r2SCAN+rVV10 run on Co/GaAs(110) (single adatom, bare surface) (remark: the adatom is metastable, as it's lower once it enters or rearranges the surface; it lies within the top layers, so is no ordinary adatom) finished: vertical adatom height in the most favourable adsorption site, referenced to the clean surface's outermost atom = -0.57 Å, absolute value of the Hirshfeld-projected spin moment on the adatom, most stable site = 1.53 Bohr magnetons